Simulation summary

At the PET-OMAD-S (machine-learned potential) level, rhombohedral MgZnGe2O6 (space group R3) (in the unit cell of MgZnSn2O6) shows a G_Hill of 40.81 GPa, an E_VRH of 85.67 GPa, a stiffness matrix element C11 of 189.8 GPa, a stiffness matrix element C12 of 68.19 GPa, a stiffness matrix element C13 of -22.96 GPa and a stiffness matrix element C33 of 25.01 GPa. According to DFT-PBEsol, a sheet of TaSe2 (in-plane uniaxial ε = +2%, ⊥ shortest lattice translation, other dimensions kept constant) has a workfunction of 5.5 eV. At the DFT-r2SCAN level, monoclinic WCS (space group C2/m) (pressure: 7.5 GPa) shows an electronic density of states near the Fermi level (within about 0.2 eV) of 0.357 states/eV per atom. According to PET-OMat-S (machine-learned potential), rhombohedral RuNi (space group R-3m) has a volume of 12 Å3/atom. At the DFT-PBE level, HfWTaC3 (space group P-3m1) (at 15 GPa) shows a cell parameter a of 3.126 Å, a unit cell dimension c of 15.37 Å, a theoretical density of 14.79 g/cm^3, an avg. NN distance r_NN of 2.197 Å and a ⟨d⟩ from the Ta site to its 6 NNs of 2.206 Å. At the r2SCAN+D3(BJ) level, tetragonal CuAlO2 (space group P4/mmm) (remark: doubtful: it includes the strain energy of another functional's geometry) shows an E_form of -1.5 eV per atom. At the DFT-PBEsol level, monoclinic AgPdNi2Si4 (space group Pm) shows a ⟨d⟩ from the Ag site to its 10 NNs of 2.632 Å. At the vdW-DF level, orthorhombic BaNiF4 (space group Cmc21) (under uniaxial strain of +1.5% in the [100] direction) (remark: doubtful) shows a m_e* of 1.82 m0. According to DFT-r2SCAN, monoclinic Ru2PtNiSi4 (space group Pm) has an E_form of -0.6 eV per atom. At the GFN1-xTB (tight binding) level, orthorhombic AlB3N2P2 (space group Imm2) (remark: doubtful: it relaxed to a cell whose proportions differ from the given one's by over 8%) shows a calculated E_g (direct) of 1.155 eV. At the PET-OMAD-S (machine-learned potential) level, tetragonal In3GaN2As2 (space group P-4m2) shows a G_Hill of 29.68 GPa, an E_VRH of 79.82 GPa, a stiffness matrix element C11 of 128.1 GPa, a stiffness matrix element C12 of 55.25 GPa, a stiffness matrix element C13 of 72.03 GPa and a stiffness matrix element C33 of 114.8 GPa. According to DFT-PBEsol, orthorhombic KNaSe (space group Pnma) (remark: without LO-TO splitting) has a highest Γ-point phonon frequency of 192 cm^-1. According to PBE+D3(BJ), SnSSe (space group P63mc) has a theoretical density of 5.555 g/cm^3, an avg. NN distance r_NN of 2.709 Å, a cell parameter a of 3.718 Å, a unit cell dimension c of 11.47 Å and a ⟨d⟩ from the Sn site to its 6 NNs of 2.723 Å. At the DFT-PBE level, tetragonal BaPbZr2O6 (space group P4/mmm) shows a theoretical density of 6.977 g/cm^3, an avg. NN distance r_NN of 2.269 Å, a cell parameter a of 4.202 Å, a unit cell dimension c of 8.398 Å and a ⟨d⟩ from the Pb site to its 12 NNs of 2.965 Å. At the SevenNet-0 (machine-learned potential) level, WMoSiN (space group Pmm2) shows an E_form of -0.3 eV per atom. At the rVV10 level, monoclinic In6P4SbAs (space group Cm) shows a calculated bandgap energy of 0.0 eV.